Simulation summary

HfMoN2 in P-6m2, no. 187 | DFT (PBEsol) | volume per atom: 10.6 Å³ per atom
CuPt-ordered GaAlAs2 | PBE+D3(BJ) | volume per atom: 22.9 Å³ per atom
NbWCN in Fdd2, no. 43 | DFT-LDA | volume per atom: 10.3 Å³ per atom
TaW2N3 in C2/m, no. 12, at 7.5 GPa | DFT (PBE) | volume per atom: 10.3 Å³ per atom